Calculated properties

formula	space group	system	functional	remark	result
C	Fd-3m	Na(C) center, net spin 3 μB at charge 0 and 2 μB at charge -1	DD-r2SCAN	the spin is unsure	transition level above valence band (0/-1) 3.43 eV; transition level below conduction band (0/-1) 2.16 eV
Si2CN4	Aea2	Ir(C) center	r2SCAN with HSE06 band edges	spin-orbit coupling matters here, and is left out; less sure for a partly filled d or f shell; a charge may not be stable; an unsure finite-size correction; the carriers may be the host's own; the host's gap may be too narrow	transition level above valence band (-2/-4) 5.50 eV; transition level below conduction band (-2/-4) 0.27 eV
ferroelectric LiTaO3	R3c	Au(i) center	G₀W₀@r2SCAN + r2SCAN relaxation energies	a lower state may be missing; spin-orbit coupling matters here, and is left out; less sure for a partly filled d or f shell; a charge may not be stable; the host's gap is unsure; the guest may have taken a host atom's site; not converged with the cell's size; not checked against measurements	transition level above valence band (+2/+1) 2.19 eV
diamond cubic Si	Fd-3m	In on Si's site next to interstitial Cr, net spin 4 μB at charge +1 and 5 μB at charge 0	HISS	this method missed its lab check	transition level above valence band (+1/0) 0.44 eV; transition level below conduction band (+1/0) 0.98 eV